Within DFT-r2SCAN, orthorhombic Y$_4$CuS$_3$ (space group Cmmm, No. 65) is found to have a colour CIELAB (L*) of 72, a colour CIELAB (a*) of -1, a colour CIELAB (b*) of 16 and a colour CIELAB (C*) of 16. Within DFT-r2SCAN, orthorhombic V$_3$CAs (space group Cmcm, No. 63) is found to have a colour CIELAB (L*) of 80, a colour CIELAB (a*) of 1, a colour CIELAB (b*) of 7 and a colour CIELAB (C*) of 7. Within DFT-r2SCAN, antiperovskite Nd$_3$InN is found to have a colour CIELAB (L*) of 80, a colour CIELAB (a*) of 2, a colour CIELAB (b*) of 6 and a colour CIELAB (C*) of 6. Within DFT-r2SCAN, tetragonal Au$_5$Bi$_4$ (space group I4/mmm, No. 139) is found to have a colour CIELAB (L*) of 85, a colour CIELAB (a*) of 0.00, a colour CIELAB (b*) of 2 and a colour CIELAB (C*) of 2. Within DFT-r2SCAN, hexagonal Hf$_2$BSb (space group P6$_3$/mmc, No. 194) is found to have a colour CIELAB (L*) of 79, a colour CIELAB (a*) of -4, a colour CIELAB (b*) of 14 and a colour CIELAB (C*) of 14. Within DFT-r2SCAN, orthorhombic ErNiGa$_2$ (space group Cmcm, No. 63) is found to have a colour CIELAB (L*) of 78, a colour CIELAB (a*) of 4, a colour CIELAB (b*) of 7 and a colour CIELAB (C*) of 8. tetragonal Y$_2$NiRhB$_2$N$_2$ (space group P$\bar{4}$m2, No. 115) was studied in DFT-r2SCAN, where its colour CIELAB (L*) equals 66, its colour CIELAB (a*) equals 7, its colour CIELAB (b*) equals 2 and its colour CIELAB (C*) equals 7. La2CuZn4Al3 (space group P-4m2) was studied in DFT-r2SCAN, where its colour CIELAB (L*) equals 79, its colour CIELAB (a*) equals 0.00, its colour CIELAB (b*) equals 1 and its colour CIELAB (C*) equals 1. Within DFT-r2SCAN, cubic Zr$_6$PdGa (space group Pm$\bar{3}$, No. 200) is found to have a colour CIELAB (L*) of 86, a colour CIELAB (a*) of 2, a colour CIELAB (b*) of 8 and a colour CIELAB (C*) of 8. Within DFT-r2SCAN, monoclinic ZrPd$_8$Cu$_2$ (space group C2/m, No. 12) is found to have a colour CIELAB (L*) of 83, a colour CIELAB (a*) of 1, a colour CIELAB (b*) of 4 and a colour CIELAB (C*) of 4. Within DFT-r2SCAN, tetragonal Sr$_2$NiPd$_3$Sb$_4$ (space group P$\bar{4}$m2, No. 115) is found to have a colour CIELAB (L*) of 71, a colour CIELAB (a*) of 8, a colour CIELAB (b*) of 12 and a colour CIELAB (C*) of 14. Within DFT-r2SCAN, orthorhombic Zr$_3$IrC (space group Cmcm, No. 63) is found to have a colour CIELAB (L*) of 77, a colour CIELAB (a*) of -1, a colour CIELAB (b*) of 6 and a colour CIELAB (C*) of 6. Within DFT-r2SCAN, tetragonal BaAgZnGa$_2$ (space group I$\bar{4}$m2, No. 119) is found to have a colour CIELAB (L*) of 80, a colour CIELAB (a*) of -2, a colour CIELAB (b*) of 0.00 and a colour CIELAB (C*) of 2. Rh5Zn (space group Cmmm) was studied in DFT-r2SCAN, where its colour CIELAB (L*) equals 90, its colour CIELAB (a*) equals 0.00, its colour CIELAB (b*) equals 2 and its colour CIELAB (C*) equals 2. Within DFT-r2SCAN, V5Co (space group Cmmm) is found to have a colour CIELAB (L*) of 81, a colour CIELAB (a*) of 1, a colour CIELAB (b*) of 4 and a colour CIELAB (C*) of 4. Within DFT-r2SCAN, hexagonal HfRuC (space group P$\bar{6}$2m, No. 189) is found to have a colour CIELAB (L*) of 76, a colour CIELAB (a*) of -2, a colour CIELAB (b*) of -1 and a colour CIELAB (C*) of 2.